Calculated properties

amorphous InGaZnO_x (In/Ga/Zn molar ratio 1/1/2), Zn atom (bonded to 4 O at 1.90 to 2.06 Å), defect-free, melt-quenched sample 7
functional: DFT (r2SCAN)
remark: such values missed their lab check; a learned potential made the glass
⁶⁷Zn NMR quadrupolar coupling parameter C_Q: 21.6 MHz
EFG tensor asymmetry: 0.80

amorphous Ga-Zn oxide (Ga:Zn = 1:5), Zn atom (bonded to 4 O; 3.77 Å from the defect) at interstitial H (charge -1; as a hydroxyl; nearest metals Zn at 2.3 Å, Zn at 2.3 Å, Ga at 2.4 Å, Zn at 2.4 Å and Zn at 2.6 Å)
functional: LAK on r²SCAN geometries
remark: such values missed their lab check; a learned potential made the glass; it may ionize in a larger cell; metals trap two of the electrons, and in HSE06 such forms are almost never as stable as charge +1; the sign means little, as η is near 1
⁶⁷Zn NMR quadrupolar coupling parameter C_Q: -22.3 MHz

amorphous In-Zn oxide (In:Zn = 1:5), Zn atom (bonded to 4 O; 3.96 Å from the defect) at an O vacancy (charge +2; the missing O was bonded to 3 In and 1 Zn; nearest metals In at 2.3 Å, In at 2.4 Å, In at 2.7 Å, Zn at 2.8 Å and Zn at 3.2 Å)
functional: HSE06 on r²SCAN geometries
remark: such values missed their lab check; a learned potential made the glass
⁶⁷Zn NMR quadrupolar coupling parameter C_Q: 42.5 MHz

amorphous InGaZnO_x (In/Ga/Zn molar ratio 2/1/3), Zn atom (bonded to 4 O at 1.94 to 2.17 Å), defect-free, melt-quenched sample 7
functional: DFT (r2SCAN)
remark: such values missed their lab check; a learned potential made the glass
⁶⁷Zn NMR quadrupolar coupling parameter C_Q: 30.5 MHz
EFG tensor asymmetry: 0.75

amorphous InGaZnO_x (In/Ga/Zn molar ratio 5/1/6), Zn atom (bonded to 5 O; 2.94 Å from the defect) at an O vacancy (charge 0; the missing O was bonded to 4 Zn; nearest metals Zn at 1.5 Å, Zn at 1.6 Å, Zn at 1.7 Å, Zn at 2.9 Å and Zn at 3.2 Å)
functional: HSE06 on r²SCAN geometries
remark: such values missed their lab check; a learned potential made the glass; the sign means little, as η is near 1
⁶⁷Zn NMR quadrupolar coupling parameter C_Q: -25.0 MHz

amorphous In-Ga-Zn oxide (In:Ga:Zn = 1:3:2), Zn atom (neighbours O at 1.93, 1.94, 1.97 and 2.03 Å; nearest metal Ga at 2.83 Å; 3.93 Å from the defect) at interstitial H (charge +1; as a hydroxyl; nearest metals Ga at 2.4 Å, In at 2.5 Å, In at 2.5 Å, Zn at 2.7 Å and Ga at 2.9 Å)
functional: DFT (r2SCAN)
remark: such values missed their lab check; a learned potential made the glass
⁶⁷Zn NMR quadrupolar coupling parameter C_Q: 16.1 MHz
EFG tensor asymmetry: 0.66

gallium zinc oxide (amorphous, 1 Ga per 1 Zn), Zn atom (bonded to 4 O; 3.81 Å from the defect) at an O vacancy holding one H (charge -1; as H on metal; the missing O was bonded to 2 Ga and 1 Zn; nearest metals Ga at 1.2 Å, Ga at 1.7 Å, Zn at 2.7 Å, Ga at 3.5 Å and Zn at 3.6 Å)
functional: LAK on r²SCAN geometries
remark: such values missed their lab check; a learned potential made the glass; metals trap two of the electrons
⁶⁷Zn NMR quadrupolar coupling parameter C_Q: 18.9 MHz

amorphous In-Zn oxide (In:Zn = 1:2), Zn atom (bonded to 4 O; 3.18 Å from the defect) at an O vacancy holding one H (charge -1; as H on metal; the missing O was bonded to 4 Zn; nearest metals Zn at 1.7 Å, Zn at 1.7 Å, Zn at 1.9 Å, Zn at 2.3 Å and Zn at 3.2 Å)
functional: HSE06 on r²SCAN geometries
remark: such values missed their lab check; a learned potential made the glass; it may ionize in a larger cell; metals trap two of the electrons, and in HSE06 such forms are almost never as stable as charge +1
⁶⁷Zn NMR quadrupolar coupling parameter C_Q: -22.2 MHz

amorphous InGaZnO₄ quenched at 3 K/ps, Zn atom (bonded to 4 O and 1 H; to 4 O without the defect; 1.91 Å from the defect) at an O vacancy holding one H (charge -1; as H on metal; the missing O was bonded to 1 In, 1 Ga and 2 Zn; nearest metals Zn at 1.3 Å, Ga at 1.9 Å, Zn at 1.9 Å, In at 2.6 Å and Ga at 3.2 Å)
functional: LAK on r²SCAN geometries
remark: such values missed their lab check; a learned potential made the glass; it may ionize in a larger cell; metals trap two of the electrons, and in HSE06 such forms are almost never as stable as charge +1
⁶⁷Zn NMR quadrupolar coupling parameter C_Q: 20.4 MHz

amorphous In-Zn oxide (In:Zn = 2:1), Zn atom (bonded to 5 O at 2.00 to 2.20 Å), defect-free, quenched sample 7
functional: HSE06 on r²SCAN geometries
remark: such values missed their lab check; a learned potential made the glass
⁶⁷Zn NMR quadrupolar coupling parameter C_Q: -12.7 MHz

amorphous In-Ga-Zn oxide (In:Ga:Zn = 1:1:4), Zn atom (bonded to 4 O; 2.29 Å from the defect) at an O vacancy (charge +2; the missing O was bonded to 1 Ga and 3 Zn; nearest metals Ga at 1.8 Å, Zn at 2.0 Å, Zn at 2.3 Å, Zn at 2.5 Å and Ga at 2.9 Å)
functional: HSE06 on r²SCAN geometries
remark: such values missed their lab check; a learned potential made the glass
⁶⁷Zn NMR quadrupolar coupling parameter C_Q: 29.4 MHz

indium zinc oxide (amorphous, 1 In per 3 Zn), Zn atom (bonded to 4 O at 1.91 to 1.99 Å), defect-free, melt-quenched sample 6
functional: DFT (r2SCAN)
remark: such values missed their lab check; a learned potential made the glass
⁶⁷Zn NMR quadrupolar coupling parameter C_Q: 22.3 MHz
EFG tensor asymmetry: 0.12